Calculated properties

| formula | symmetry | method | result |
|---|---|---|---|
| monoclinic ScCeRb$_{2}$Se$_{4}$ | P2/m | r²SCAN+rVV10 | m$_{e}$* along b 0.63 m_0; conduction-band effective mass 5° off the bc-plane normal 0.85 m_0; electron effective mass at 5° from the c axis 1.2 m_0 |
| PaVI6 | P-31m | r²SCAN+U+rVV10 | effective mass of conduction electrons within the a–b plane 19 m_0; effective electron mass in the c direction 6.9 m_0 |
| trigonal Ca$_{6}$N$_{3}$ICl$_{2}$ | P$\bar{3}$m1 | r2SCAN | effective mass of conduction electrons within the a–b plane 0.60 m_0; effective electron mass in the c direction 0.70 m_0 |
| monoclinic AcLa$_{2}$Tl$_{3}$S$_{6}$ | C2/m | r²SCAN+rVV10 | electron effective mass along a direction 2° from [100] 1.3 m_0; m$_{e}$* along b 1.5 m_0; electron effective mass along a direction 2° from the reciprocal axis c* 1.9 m_0 |
| monoclinic Sc$_{2}$TlI$_{6}$ | C2/m | r²SCAN+rVV10 | conduction-band effective mass at 11° from [101] 0.77 m_0; conduction-band effective mass at 13° from [10$\bar{1}$] 1.2 m_0; m$_{e}$* along b 3.0 m_0 |
| monoclinic Co$_{4}$(C$_{2}$O$_{4}$)(PO$_{4}$)$_{2}$·2H$_{2}$O | P2$_{1}$/c | r²SCAN+U+rVV10 | m$_{e}$* along b 5.5 m_0; electron effective mass along a direction 6° from the reciprocal axis c* 33 m_0 |
| C12H10Cl2N4Zn | C2/c | r²SCAN+rVV10 | a-axis electron effective mass 3.3 m_0; m$_{e}$* along b 4.2 m_0 |
| tetragonal AlInF$_{4}$ | P4/mmm | r2SCAN | effective mass of conduction electrons within the a–b plane 0.40 m_0; effective electron mass in the c direction 2.4 m_0 |
| rhombohedral Sr$_{2}$SbI | R$\bar{3}$m | r²SCAN+rVV10 | effective mass of conduction electrons within the a–b plane 0.39 m_0; effective electron mass in the c direction 0.40 m_0 |
| orthorhombic VLi$_{3}$O$_{4}$ | Pmn2$_{1}$ | r2SCAN | a-axis electron effective mass 13 m_0; effective electron mass in the c direction 14 m_0; m$_{e}$* along b 42 m_0 |
| rhombohedral Co$_{2}$RbSbBr$_{8}$ | R$\bar{3}$ | r²SCAN+U+rVV10 | effective mass of conduction electrons within the a–b plane 6.7 m_0 |
| Be(NO3)2·4H2O | I-42d | r²SCAN+rVV10 | effective mass of conduction electrons within the a–b plane 20 m_0; effective electron mass in the c direction 6.9 m_0 |
| rhombohedral BiPr$_{3}$Cs$_{4}$S$_{8}$ | R$\bar{3}$m | r²SCAN+rVV10 | effective mass of conduction electrons within the a–b plane 0.57 m_0; effective electron mass in the c direction 0.65 m_0 |
| Ge(BF4)2 | C2/m | r²SCAN+rVV10 | m$_{e}$* along b 1.6 m_0; electron effective mass at 4° from the c axis 1.9 m_0; conduction-band effective mass 4° off the bc-plane normal 4.2 m_0 |
| triclinic C$_{11}$H$_{10}$ClNO$_{2}$S | P$\bar{1}$ | r²SCAN+rVV10 | a-axis electron effective mass 2.8 m_0; conduction-band effective mass 8° off the ac-plane normal 12 m_0 |
| monoclinic InBi$_{3}$Se$_{6}$ | P2$_{1}$/m | r²SCAN+rVV10 | m$_{e}$* along b 0.20 m_0; conduction-band effective mass at 12° from [10$\bar{1}$] 0.39 m_0; conduction-band effective mass at 12° from [101] 0.53 m_0 |
| SiOF2 | Pnna | r²SCAN+rVV10 | m$_{e}$* along b 0.60 m_0; a-axis electron effective mass 0.65 m_0; effective electron mass in the c direction 0.67 m_0 |
| Rb5AmO4 | Pmmn | r²SCAN+rVV10 | m$_{e}$* along b 0.57 m_0; a-axis electron effective mass 0.61 m_0; effective electron mass in the c direction 0.67 m_0 |
| orthorhombic NpAgSr$_{2}$S$_{5}$ | Cmc2$_{1}$ | r2SCAN | m$_{e}$* along b 2.3 m_0; a-axis electron effective mass 17 m_0 |
| trigonal TiNa$_{2}$K$_{3}$F$_{9}$ | P$\bar{3}$m1 | r2SCAN | effective mass of conduction electrons within the a–b plane 35 m_0 |
| tetragonal BaTeO$_{4}$ | I4$_{1}$/a | r2SCAN | effective mass of conduction electrons within the a–b plane 0.57 m_0; effective electron mass in the c direction 0.52 m_0 |
| rhombohedral Ca$_{7}$SCl$_{12}$ | R$\bar{3}$ | r²SCAN+rVV10 | effective mass of conduction electrons within the a–b plane 0.93 m_0; effective electron mass in the c direction 1.1 m_0 |
| tetragonal KF$_{4}$ | P4/mbm | r2SCAN | effective mass of conduction electrons within the a–b plane 5.2 m_0; effective electron mass in the c direction 0.79 m_0 |
| tetragonal TlBr$_{2}$ | I4$_{1}$/a | r²SCAN+rVV10 | effective mass of conduction electrons within the a–b plane 0.71 m_0; effective electron mass in the c direction 1.3 m_0 |